DFT results

[r2SCAN+U] Mg3MnVO5 (Cm): rigidity modulus = 112 GPa, elastic modulus = 274 GPa
[r2SCAN+U] MgCrP4O12 (C2/c): rigidity modulus = 39 GPa, elastic modulus = 98 GPa
[r²SCAN] Ir2MnSn (P4/mmm): rigidity modulus = 94 GPa, elastic modulus = 246 GPa
[r2SCAN+rVV10] TaSb7Se13 (R3m): rigidity modulus = 10 GPa, elastic modulus = 25 GPa
[r²SCAN] LiLa2Cr3O6(CO3)2 (P-1): rigidity modulus = 36 GPa, elastic modulus = 93 GPa
[r²SCAN] BeB2O4 (Cc): rigidity modulus = 175 GPa, elastic modulus = 424 GPa
[r²SCAN] ilmenite-type lithium metaarsenate: rigidity modulus = 53 GPa, elastic modulus = 137 GPa
[r²SCAN] SrMn2SiAs (I4mm): rigidity modulus = 43 GPa, elastic modulus = 101 GPa
[r²SCAN] platinous oxide (P4_2/mmc): rigidity modulus = 45.3 GPa, elastic modulus = 127 GPa
[r²SCAN] cristobalite-type BAsO4 (I-4): rigidity modulus = 47 GPa, elastic modulus = 111 GPa
[r²SCAN] Zn2Co3IrS8 (P-43m): rigidity modulus = 60 GPa, elastic modulus = 154 GPa
[r2SCAN+rVV10] CaAc2AgAs3 (R3m): rigidity modulus = 30 GPa, elastic modulus = 77 GPa
[r²SCAN] Ti5TaB9 (Cmcm): rigidity modulus = 242.8 GPa, elastic modulus = 552 GPa
[r2SCAN+U] Co2Fe6VO8(PO4)3 (Pm): rigidity modulus = 49 GPa, elastic modulus = 131 GPa
[r²SCAN] GaSbSe (Pm): rigidity modulus = 19 GPa, elastic modulus = 46 GPa
[r²SCAN] V6C5 (P3112): rigidity modulus = 186 GPa, elastic modulus = 447 GPa